DFT results

crystal & space group & method & average Ba Bader charge [e] & average La Bader charge [e] \\
\hline
monoclinic Ba-La compound Ba5La & P2/m & r2SCAN & 0.25 & -1.23 \\